Computed values

At the HSE06-D3(BJ)//r2SCAN+rVV10 level, the reaction H2S → SH* + H* (dissociative adsorption) on pristine α-quartz SiO2(0001) reconstructed to close the surface with siloxane bridges (1.44 nm² cell) (remark: one edge is a state of the slab's back; the saddle covers only part of the step; the saddle may be that of another motion) shows a theoretical gap of the thin slab with its surface states (at the transition state) of 4.98 eV.
At the HSE06-D3(BJ)//r2SCAN+rVV10 level, the etch step (*Si)2(*SiBr)SiBr + HCl(g) → (*Si)2SiBrCl + *SiHBr (HCl breaking the Si-Si dimer bond) on (100) silicon with a 2×1 dimer reconstruction and every dimer atom singly Br-terminated (1.18 nm² cell) (remark: its k-points omit Γ, so the gap may be too wide) shows a theoretical gap of the thin slab with its surface states (before the step) of 1.93 eV, a highest occupied level of the slab (before the step, relative to vacuum) of -6.26 eV, a lowest unoccupied level of the slab (before the step, relative to vacuum) of -4.33 eV, a theoretical gap of the thin slab with its surface states (at the transition state) of 1.98 eV and a theoretical gap of the thin slab with its surface states (with the products adsorbed) of 1.97 eV.